{"formula": "amorphous Al0.9Sn0.1O1.55 on 4H-SiC", "xc": "r2SCAN meta-GGA", "remark": "a learned potential made the glass", "density of the dielectric [g/cc]": 3.453, "high-frequency dielectric constant of the insulator": 2.862}
{"formula": "C₃₈H₂₀N₄O₂", "sg": "P1̄", "xc": "r2SCAN+rVV10 shifted to the HSE06 gap", "direct optical absorption coefficient α at λ = 589 nm [per μm]": 38}
{"formula": "LaCu₃Fe₄O₁₂", "sg": "Im3̄", "case": "at 300 K", "xc": "r2SCAN+U", "phononic part of the thermal conductivity [W/(m·K)]": 14, "lattice thermal conductivity at a grain size of 100 nm [W/(m·K)]": 6.9, "lattice heat diffusivity [mm²/s]": 4.5}
{"formula": "TiCoSn", "sg": "Pnma", "xc": "r2SCAN with spin–orbit coupling", "local orbital moment on Ti for spin quantisation along the c axis [μ_B]": -0.002, "local orbital moment on Co for spin quantisation along the c axis [μ_B]": 0.063}
{"formula": "FeAuO₃", "sg": "C2/m", "xc": "r2SCAN meta-GGA", "critical temperature for antiferromagnetic order [K]": 97, "magnetic ordering temperature in the mean-field approximation [K]": 207, "Curie–Weiss θ [K]": -348, "magnon bandwidth W [meV]": 27, "largest spin-wave velocity [km s⁻¹]": 13, "slowest magnon speed [km s⁻¹]": 2.8}
{"formula": "LiHgPdF₆", "sg": "P4₂nm", "xc": "r2SCAN meta-GGA", "electric field gradient (EFG) Vzz at mercury nuclei [×10²¹ V/m²]": -16.1, "asymmetry parameter of the electric field gradient at Hg": 0.88}
{"formula": "BSb", "sg": "F4̄3m", "xc": "MS2", "formation energy [eV atom⁻¹]": 0.32}
{"formula": "MnCr₂VO₆", "sg": "P1", "xc": "r2SCAN meta-GGA", "Curie transition temperature [K]": 231, "magnetic ordering temperature in the mean-field approximation [K]": 342, "Curie–Weiss θ [K]": -249, "magnon bandwidth W [meV]": 134}
{"formula": "La6PdAu2", "sg": "P21/c", "case": "197Au Mössbauer spectrum", "xc": "r2SCAN meta-GGA", "Au Mössbauer ΔEQ [mm/s]": 2.42, "electric field gradient (EFG) Vzz at gold nuclei [×10²¹ V/m²]": 20.2, "asymmetry parameter of the electric field gradient at Au": 0.90}
{"formula": "Sr₆ZnIr₂O₁₂", "sg": "C2/m", "xc": "HSE06 hybrid DFT", "highest Ir on-site moment magnitude within atom-centered spheres [μ_B]": 0.88, "highest O on-site moment magnitude within atom-centered spheres [μ_B]": 0.26}
{"formula": "LaNiAuAl5", "sg": "Imm2", "xc": "r2SCAN meta-GGA", "electric field gradient (EFG) Vzz at gold nuclei [×10²¹ V/m²]": 4.49, "asymmetry parameter of the electric field gradient at Au": 0.14, "absolute value of the nuclear quadrupole coupling constant of gold [MHz]": 59.3, "highest zero-field quadrupole resonance frequency of the Au nuclei [MHz]": 29.8}
{"formula": "CaNiRh₂B", "sg": "P4/mmm", "xc": "r2SCAN with spin–orbit coupling", "local orbital moment on Rh for spin quantisation along the c axis [μ_B]": 0.011, "mL(Ni) with spins along the a direction [μ_B]": 0.018, "mL(Rh) with spins along the a direction [μ_B]": 0.018}
{"formula": "Nb₅Cu₄Si₄", "sg": "I4/m", "case": "V_Nb⁰, site 2a at 0 0 0, Nb-rich", "xc": "r2SCAN meta-GGA", "remark": "ends as Cu on Nb's site, 4.4 Å from a vacancy of Cu", "change in net magnetic moment [μ_B]": 0.0}
{"formula": "CsAuBr₆", "sg": "P1̄", "xc": "r2SCAN+rVV10", "absolute value of the nuclear quadrupole coupling constant of gold [MHz]": 62.7, "highest zero-field quadrupole resonance frequency of the Au nuclei [MHz]": 31.5}
{"formula": "MgCd₇O₈", "sg": "P3m1", "case": "Cdᵢ, in the growth that favours it most", "xc": "r2SCAN with HSE06 band edges", "remark": "further charges may be stable", "charge-state +2 formation energy (EF at the VB maximum) [eV]": -2.37, "charge-state +1 formation energy (EF at the VB maximum) [eV]": -0.99, "charge-state 0 formation energy (EF at the VB maximum) [eV]": 0.45}
{"formula": "Ca₂IrSn₈", "sg": "P4/mmm", "case": "193Ir Mössbauer effect", "xc": "r2SCAN meta-GGA", "Ir Mössbauer ΔEQ [mm/s]": 0.79, "electric field gradient (EFG) Vzz at iridium nuclei [×10²¹ V/m²]": 5.13, "asymmetry parameter of the electric field gradient at Ir": 0.00}